crystal  symmetry  case  method  remark  formation energy [eV]
rhombohedral Sc4Ag2InAl  R-3m, No. 166  neutral In antisite on the Ag site, 32-atom cell, from the pure elements  r2SCAN+SOC  doubtful: it includes the strain energy of another functional's geometry  -0.37
Hf2InN  P63/mmc  neutral In interstitial, 32-atom cell, from the pure elements  DFT-HSE06  doubtful: it includes the strain energy of another functional's geometry  5.43
monoclinic Tl2ZnI4  P21, No. 4  neutral vacant Tl site (site 1 of 2), 28-atom cell, from the pure elements  DFT-HSE06  doubtful: it includes the strain energy of another functional's geometry  2.61
trigonal Cd4Zn4S5Te3  P3m1, No. 156  neutral vacant S site (site 1 of 5), 48-atom cell, from the pure elements  DFT-r2SCAN  -  3.16
rhombohedral InGaP2  R-3m, No. 166  neutral vacant In site, 32-atom cell, from the pure elements  DFT (LDA)  doubtful: it includes the strain energy of another functional's geometry  2.38
tetragonal AgIn4AlSe8  P-42m, No. 111  neutral H in an interstitial position, 28-atom cell, from the pure elements  DFT-r2SCAN  doubtful: the cell, or its vacuum, may be too small for this result  1.23
orthorhombic GaAl2BAs4  Pmm2, No. 25  neutral vacant B site, 64-atom cell, from the pure elements  DFT (LDA)  doubtful: it includes the strain energy of another functional's geometry  1.44
TiTa3V8  P3m1  neutral Ta vacancy (next to 1 Ta, 3 Ti and 12 V), 36-atom cell, from the pure elements  r2SCAN+rVV10  -  5.75
rhombohedral LaGe3  R-3m, No. 166  neutral vacant Ge site (12-fold site), 48-atom cell, Ge-rich  DFT-PBEsol  -  0.38
HfTi4C5  R-3m  neutral C vacancy (site 1 of 3), 40-atom cell, from the pure elements  r2SCAN+SOC  doubtful: it includes the strain energy of another functional's geometry  1.35
tetragonal YSc3Cu4  P4/mmm, No. 123  neutral vacant Sc site (site 3 of 3), 32-atom cell, from the pure elements  DFT (LDA)  doubtful: it includes the strain energy of another functional's geometry  3.20
cubic MgTiNi4  F-43m, No. 216  neutral Ni antisite on the Ti site, 24-atom cell, from the pure elements  MS2  doubtful: it includes the strain energy of another functional's geometry  2.15